CCSD(T)//ωB97X-D3(BJ) predicts that the electron-induced dipolar dissociation of gaseous IrOBr3 into O⁻ and IrBr3⁺ (remark: not checked against measurements; some of this molecule's thresholds have a large triples correction; a ground state's spin is unsure) has an E_th (thermochemical, 0 K) of 11.86 eV.
PBE0-D3(BJ)//ωB97X-D3(BJ) gives the electron-induced dipolar dissociation of gaseous IrI(CO)3 into I⁻ and Ir(CO)3⁺ (remark: not checked against measurements) an E_th (thermochemical, 0 K) of 7.80 eV.
r2SCAN-D4//ωB97X-D3(BJ) gives the gas-phase dissociative electron attachment e⁻ + Hdmae → NMe2⁻ + CH2CH2OH (parent molecule: 2-dimethylaminoethanol) (remark: not checked against measurements) an E_th (thermochemical, 0 K) of 2.59 eV.
r2SCAN-D4//ωB97X-D3(BJ) predicts that the gas-phase dissociative electron attachment e⁻ + c-C5HF7 → C5HF6⁻ (SMILES F[C]1C(F)=CC(F)(F)C1(F)F) + F (parent molecule: 1,3,3,4,4,5,5-heptafluorocyclopentene) (remark: not checked against measurements) has an E_th (thermochemical, 0 K) of 2.30 eV.
ωB97M-V//ωB97X-D3(BJ) predicts that the gas-phase dissociative electron attachment e⁻ + HfCp2F2 → HfCpF2⁻ + Cp (remark: not checked against measurements) has an E_th (thermochemical, 0 K) of 3.59 eV.
PBE0-D3(BJ)//ωB97X-D3(BJ) gives the gas-phase dissociative electron attachment e⁻ + MoH(CO)4 → Mo(CO)4 + H⁻ (remark: not checked against measurements) an E_th (thermochemical, 0 K) of 1.06 eV.
r2SCAN-D4//ωB97X-D3(BJ) gives the gas-phase DI channel e⁻ + BCl2Br → 2e⁻ + BClBr⁺ + Cl (remark: not checked against measurements) an E_th (thermochemical, 0 K) of 12.27 eV.
B2GP-PLYP-D3(BJ)//ωB97X-D3(BJ) gives the gas-phase ion-pair formation e⁻ + C6F12O → CF3CF2C(O)C(CF3)2⁺ (rearranged) + F⁻ + e⁻ (parent molecule: perfluoro(2-methyl-3-pentanone)) (remark: not checked against measurements) an E_th (thermochemical, 0 K) of 9.03 eV.
B2GP-PLYP-D3(BJ)//ωB97X-D3(BJ) gives the gas-phase dissociative ionization e⁻ + Nb(NtBu)F3 → NbF3 + NtBu⁺ (rearranged) + 2 e⁻ (remark: not checked against measurements; a ground state's spin is unsure) an E_th (thermochemical, 0 K) of 12.02 eV.
CCSD(T)//ωB97X-D3(BJ) gives the gas-phase dissociative ionization e⁻ + ZnEtCl → ZnCl + C2H5⁺ + 2 e⁻ (remark: not checked against measurements) an E_th (thermochemical, 0 K) of 11.18 eV.
CCSD(T)//ωB97X-D3(BJ) predicts that the gas-phase dissociative ionization e⁻ + SnCl(OEt) → Sn(OEt) + Cl⁺ + 2 e⁻ (remark: not checked against measurements) has an E_th (thermochemical, 0 K) of 17.06 eV.
PBE0-D3(BJ)//ωB97X-D3(BJ) gives the gas-phase dissociative ionization e⁻ + TiEtCl3 → TiCl3⁺ + C2H5 + 2 e⁻ (remark: not checked against measurements) an E_th (thermochemical, 0 K) of 11.01 eV.